DFT results

crystal & space group & theory & n_a(589 nm) & refractive index along the b axis at 589 nm & refractive index along the c axis at 589 nm \\
\hline
BaCaMgBi2 & Cmc21 & r2SCAN+rVV10 shifted to the HSE06 gap & 4.75 & 4.43 & 4.24 \\